| Compound | Space group | System | Functional | IP [eV] |
|---|---|---|---|---|
| SrNbNO2 | I4cm, tetragonal | (100)-oriented surface, 11.1 Å film | GGA-PBEsol | 4.87 |
| BeZn2S3 | Imm2 | (010) surface, 16.5 Å film | MGGAC | 6.57 |
| Cs2LiCrBr6 | P-3m1 | (11-20) surface, 11.2 Å film | HSE | 6.82 |
| Rb2TiBr4I2 | C2/m, monoclinic | (010)-oriented surface, 15.0 Å film | r²SCAN | 6.33 |
| Gd2SCl4 | C2/c, monoclinic | (001)-oriented surface, 3.4 Å film | HSE | 6.43 |
| CaAg2GeS4 | I222, orthorhombic | (100)-oriented surface, 13.5 Å film | HSE | 6.34 |
| K2CdSbH | P2_1/m, monoclinic | (010)-oriented surface, 4.8 Å film | HSEsol | 3.35 |
| KAuBr3 | - | thin film exposing the (100) face, about 11 Å thick (on the ordered crystal's own axes), with I for the outermost Br | HISS | 6.17 |
| Cd5S2SeTe2 | Cm, monoclinic | (010)-oriented surface, 4.3 Å film | HISS+SOC | 6.41 |
| AgInSeTe | R3m | (11-20) surface, 6.7 Å film | GGA-PBEsol | 5.14 |
| FeSeS | P213 | (001) surface, 13.8 Å film | HSE | 5.95 |
| UPb2TeO8 | P2_1/c, monoclinic | (001)-oriented surface, 11.9 Å film | GGA-PBEsol | 5.91 |